According to DFT (r2SCAN), an In atom (bonded to 6 O; 3.52 Å from the defect) at an O vacancy (charge +2; the missing O was bonded to 2 In, 1 Ga and 1 Zn; nearest metals Ga at 2.2 Å, Zn at 2.4 Å, In at 2.4 Å, In at 3.0 Å and Zn at 3.4 Å) in amorphous InGaZnO4 (remark: not checked against measurements; a learned potential made the glass; without the cell's charged background, about 0.2 eV higher per unit of positive charge; with the core hole its sign may differ) has an initial-state ΔBE(In 1s) vs. the In mean in the defect-free film of 0.24 eV and a change in the atom's initial-state In 1s binding energy on introducing the defect of -0.12 eV. According to DFT (r2SCAN), an In atom (bonded to 5 O; 3.79 Å from the defect) at an O vacancy holding one H (charge +1; as H on metal; the missing O was bonded to 1 Ga and 2 Zn; nearest metals Zn at 1.7 Å, Zn at 1.8 Å, Ga at 2.6 Å, Zn at 3.1 Å and Ga at 3.2 Å) in a-In–Ga–Zn–O with cation ratio In:Ga:Zn = 1:1:2 (remark: not checked against measurements; a learned potential made the glass; without the cell's charged background, about 0.2 eV higher per unit of positive charge; with the core hole its sign may differ) has an initial-state ΔBE(In 1s) vs. the In mean in the defect-free film of 0.00 eV and a change in the atom's initial-state In 1s binding energy on introducing the defect of 0.05 eV.